DFT results

## GeBiSbS4, nanosheet, +1.6% biaxial strain in its plane
DFT (LDA) results
remark: doubtful
work function: 6.22 eV

## NiO, sheet, on the lattice of SnO
DFT-PBEsol results
work function: 5.01 eV

## HfTe5, nanosheet
DFT-PBEsol results
work function: 4.45 eV

## NbMoS4, nanosheet, +1.5% uniaxial strain in its plane, at right angles to a shortest lattice vector
PW91 results
work function: 6.05 eV

## ordered VSe1.5Te0.5, nanosheet
DFT-PBEsol results
remark: doubtful
work function: 5.01 eV

## C, nanosheet
DFT (LDA) results
remark: doubtful
work function: 4.49 eV

## TiSnSSe3, nanosheet
DFT-PBE results
work function: 5.83 eV

## GeSb2Se4, nanosheet, +1.5% biaxial strain in its plane
DFT (LDA) results
remark: doubtful
work function: 5.83 eV

## Sn2Si2S4TeSe3, sheet
DFT-PBEsol results
remark: doubtful
work function: 5.17 eV

## GeSc2Te4, nanosheet
DFT-PBEsol results
remark: doubtful
work function: 4.85 eV

## TaSe2, sheet, +2% biaxial strain in its plane
DFT-PBEsol results
work function: 5.52 eV

## FeBr2, nanosheet
DFT-r2SCAN results
work function: 5.28 eV